DFT results

Task: estimate the r2SCAN+rVV10 result for CuAl₂SbO₆ (No. 193).
Answer: density 4.73 g/cm³, energy above competing phases 329 meV/atom and cohesive energy 5.18 eV/atom